An In atom (neighbours O at 2.05, 2.10, 2.13, 2.13 and 2.25 Å; nearest metal Ga at 2.86 Å; 2.65 Å from the defect) at interstitial H (charge +1; as a hydroxyl; nearest metals In at 2.5 Å, In at 2.6 Å, In at 2.7 Å, Zn at 2.9 Å and Ga at 3.2 Å) in underdense amorphous InGaZnO4 of density 4.75 g/cm³ was studied in HSE06 ΔSCF on r2SCAN geometries (remark: not checked against measurements; a learned potential made the glass; without the cell's charged background, about 0.2 eV higher per unit of positive charge), where its core-level In 3d binding-energy shift (relative to its element's mean in the defect-free film) equals 0.76 eV.